Calculated properties

anatase TiO2 in I41/amd, N incorporated on the O sublattice adjacent to N incorporated on the O sublattice, charge -1, spin 1/2, about C1 symmetry, nucleus: Ti with 5 O at 1.92 to 2.00 Å and 1 N at 1.97 Å, 1.97 Å from the atom with the most spin
functional: DFT-HSE06
remark: this charge is never the stable one
⁴⁷Ti isotropic hyperfine coupling constant: 4.01 MHz
dipolar hyperfine constant T for ⁴⁷Ti (A∥ = a_iso + 2T): 0.25 MHz
net unpaired spin inside the atomic Voronoi polyhedron: -0.014 electrons
site-projected net spin of s character (PAW sphere): -0.001 electrons
p-orbital spin population in the atom's PAW sphere: -0.002 electrons
integrated d spin density inside the atomic PAW sphere: -0.017 electrons

baddeleyite-type HfO2, Ti incorporated on the Hf sublattice adjacent to Zr incorporated on the Hf sublattice, charge +1, spin 1/2, about C1 symmetry, nucleus: Ti with 7 O at 1.88 to 2.24 Å, part of the defect, 2.06 Å from the atom with the most spin
functional: r2SCAN on HSE06 geometries
remark: transition-metal guests' couplings missed their lab check; much of the isotropic part may be the PAW potential's error; the orbital term is left out, and may be large; in a test radical the isotropic part was over 25% off the all-electron value
⁴⁷Ti isotropic hyperfine coupling constant: 5.16 MHz